Simulation summary

Q: What does vdW-DF3-opt2 give for neutral interstitial Ar (Arᵢ) in Sc₃S₂ (space group R3̄m, #166) (Sc-rich environment, 35 atoms per supercell) (remark: doubtful: it includes the strain energy of another functional's geometry)?
A: The formation enthalpy is 3.44 eV.

Q: What does PET-OMat-S (machine-learned potential) give for a neutral Si-on-Co antisite defect (Si_{Co}) in CoHfSi (space group P4/nmm, #129) (24-atom supercell, referenced to the pure elements)?
A: The formation enthalpy is 1.08 eV.

Task: estimate the DFT-HSE06 result for a neutral O vacancy defect (Vac_{O}) (1-fold site) in Ni₂CaP₂O₈ (space group R3̄, #148) (52-atom supercell, referenced to the pure elements) (remark: doubtful: it includes the strain energy of another functional's geometry).
Answer: formation enthalpy 4.16 eV

Q: What does DFT-PBEsol give for a neutral Sc-on-In antisite defect (Sc_{In}) in InSc₄N₃ (space group P6₃/mmc, #194) (48-atom supercell, referenced to the pure elements)?
A: The formation enthalpy is 1.56 eV.

Task: estimate the DFT-HSE06 result for neutral interstitial H (Hᵢ) in BeRbCl₃ (space group C2/m, #12) (30-atom supercell, referenced to the pure elements).
Answer: formation enthalpy 2.50 eV

Q: What does AM05 give for a neutral Ba vacancy in Ba6ZrS8 (space group Fm-3m) (30-atom cell, from the pure elements) (remark: doubtful: it includes the strain energy of another functional's geometry)?
A: The formation enthalpy is 6.84 eV.

Q: What does BEEF-vdW give for a neutral O vacancy defect (Vac_{O}) (next to 1 Cd, 1 Ga and 2 In) in GaInCdO₄ (space group Cm, #8) (28-atom supercell, referenced to the pure elements) (remark: doubtful: it includes the strain energy of another functional's geometry)?
A: The formation enthalpy is 2.76 eV.

Task: estimate the r²SCAN+SOC result for a neutral Ag vacancy defect (Vac_{Ag}) (8-fold site) in Ag₂Pd₂Sr₇ (space group Imm2, #44) (33-atom supercell, referenced to the pure elements) (remark: doubtful: it includes the strain energy of another functional's geometry).
Answer: formation enthalpy 0.65 eV

Q: What does DFT-r2SCAN give for a neutral Mg vacancy in MgHg3S3Se (space group R3m) (32-atom cell, from the pure elements)?
A: The formation enthalpy is 5.50 eV.

Task: estimate the SevenNet-0 (machine-learned potential) result for the neutral Se self-interstitial (Seᵢ) in SnSSe (space group R3m, #160) (24-atom supercell, referenced to the pure elements).
Answer: formation enthalpy 0.96 eV

Task: estimate the DFT-HSE06 result for a neutral In vacancy defect (Vac_{In}) in InZr₄MgC₂ (space group P6̄m2, #187) (32-atom supercell, referenced to the pure elements) (remark: doubtful: it includes the strain energy of another functional's geometry).
Answer: formation enthalpy 2.85 eV

Q: What does DFT-r2SCAN give for neutral interstitial N (Nᵢ) in Al₂NiIrMo₁₂ (space group Pmm2, #25) (32-atom supercell, referenced to the pure elements)?
A: The formation enthalpy is 0.70 eV.

Q: What does DFT-PBEsol give for a neutral Sr vacancy (next to 1 Au, 8 Sn and 5 Sr) in Sr5Au2Sn5 (space group C2/m) (36-atom cell, from the pure elements)?
A: The formation enthalpy is 2.27 eV.

Task: estimate the DFT-PBEsol result for a neutral Y vacancy in YHfGe (space group P4/nmm) (24-atom cell, from the pure elements).
Answer: formation enthalpy 3.82 eV

Task: estimate the MS-PBEl result for the neutral Sr self-interstitial (Srᵢ) in Ga₄IrRu₂Sr (space group R3̄m, #166) (32-atom supercell, referenced to the pure elements) (remark: doubtful: it includes the strain energy of another functional's geometry).
Answer: formation enthalpy 4.04 eV

Q: What does DFT-HSE06 give for a neutral La vacancy defect (Vac_{La}) (site 1 of 4) in Ir₂La₇Te₂ (space group Imm2, #44) (33-atom supercell, referenced to the pure elements) (remark: doubtful: it includes the strain energy of another functional's geometry)?
A: The formation enthalpy is 1.71 eV.